DFT results

PBE+D3(BJ) predicts that a (11-20)-oriented surface of Cd2ZnTe3 (#156) (9.0 Å thick) (remark: doubtful: it includes the strain energy of another functional's geometry) has an E_surf of 0.4 J/m2. r2SCAN+D3(BJ) predicts that an atomically thin sheet of Mo4Se5S3 (#8) (1L nanosheet) has an effective mass of electrons of 0.49 mₑ.